Simulation summary

r2SCAN+rVV10 run on Al2Sr3As4 (No. 15) finished: mass density = 4.27 g/cm³, decomposition energy (negative if stable) = -42 meV per atom, atomisation energy per atom = 4.01 eV per atom [measured: density = 4.259 g/cm³ (monoclinic, 200 K, from X-ray cell)]
r2SCAN with HSE06 band edges run on HfGe on SiGe(001) finished: Schottky barrier Φn = 0.609 eV, Schottky barrier Φp = 0.425 eV
r2SCAN+rVV10 with HSE06 band edges run on I4/mcm strontium disulfide (112)/I-42m Cu2HgSiTe4(110) heterojunction, coincidence cell 3 finished: band offset VBM(SrS2) − VBM(Cu2HgSiTe4) = -0.192 eV, band offset CBM(SrS2) − CBM(Cu2HgSiTe4) = 1.49 eV
r2SCAN+rVV10 with HSE06 band edges run on niobium diselenide contact to ML palladium diselenide (remark: this method failed a lab check: a barrier's change between two contacts, against spectra) finished: Schottky barrier Φn = 1.68 eV, Schottky barrier Φp = 0.566 eV